According to HSE06 with spin–orbit coupling, holes in 15R-ZnS in R3m has a peak τ-scaled power factor σS²/τ at 300 K of 9.3 ×10¹⁰ W/(m K² s). At the r2SCAN with spin–orbit coupling level, positive charge carriers (holes) in ordered Bi2Te1.5Se1.5 in No. 160 (remark: The undoped crystal's own electrons and holes change the coefficient by 10 μV/K or more up to 10¹⁹ per cm³ at 300 K, up to 10²⁰ at 600 K and up to 10²⁰ at 900 K, and the second set's often at heavier doping and lower temperature too. Those values hang on the gap, and on giving electrons and holes the same relaxation time. r2SCAN usually makes a gap too narrow. HSE06 gives these bands a gap of 0.17 eV) shows a peak τ-scaled power factor σS²/τ at 300 K of 9.9 ×10¹⁰ W/(m K² s), a peak τ-scaled power factor σS²/τ at 600 K of 18 ×10¹⁰ W/(m K² s) and a peak τ-scaled power factor σS²/τ at 900 K of 26 ×10¹⁰ W/(m K² s). According to hybrid DFT (HSE06), electrons in Sm3TlC in Pm-3m has a peak τ-scaled power factor σS²/τ at 300 K of 7.3 ×10¹⁰ W/(m K² s), a peak τ-scaled power factor σS²/τ at 600 K of 22 ×10¹⁰ W/(m K² s) and a peak τ-scaled power factor σS²/τ at 900 K of 35 ×10¹⁰ W/(m K² s). According to r2SCAN with spin–orbit coupling, holes in Li2SrSiO4 in P3121 (remark: The holes are so heavy that they may hop rather than move in bands, which the calculation assumes) has a peak τ-scaled power factor σS²/τ at 300 K of 8.9 ×10¹⁰ W/(m K² s), a peak τ-scaled power factor σS²/τ at 600 K of 13 ×10¹⁰ W/(m K² s) and a peak τ-scaled power factor σS²/τ at 900 K of 13 ×10¹⁰ W/(m K² s). At the r2SCAN with spin–orbit coupling level, conduction-band electrons in SrYO(BO3) in No. 62 shows a peak thermoelectric power factor per relaxation time at 300 K for a thermopower magnitude of 100 μV/K or more of 3.2 ×10¹⁰ W/(m K² s). According to r2SCAN with spin–orbit coupling, positive charge carriers (holes) in RbCuPdSe5 in No. 11 (remark: The undoped crystal's own electrons and holes change the coefficient by 10 μV/K or more up to 10¹⁸ per cm³ at 900 K, and the second set's often at heavier doping and lower temperature too. Those values hang on the gap, and on giving electrons and holes the same relaxation time. r2SCAN usually makes a gap too narrow) has a peak τ-scaled power factor σS²/τ at 600 K of 24 ×10¹⁰ W/(m K² s) and a peak τ-scaled power factor σS²/τ at 900 K of 26 ×10¹⁰ W/(m K² s). According to HSE06 with spin–orbit coupling, conduction-band electrons in Ba3CaTi2O8 in No. 164 has a peak τ-scaled power factor σS²/τ at 300 K of 6.6 ×10¹⁰ W/(m K² s), a peak τ-scaled power factor σS²/τ at 600 K of 19 ×10¹⁰ W/(m K² s) and a peak τ-scaled power factor σS²/τ at 900 K of 32 ×10¹⁰ W/(m K² s). At the HSE06 with spin–orbit coupling level, positive charge carriers (holes) in 2H-molybdenum diselenide in No. 194 shows a peak τ-scaled power factor σS²/τ at 300 K of 7.4 ×10¹⁰ W/(m K² s).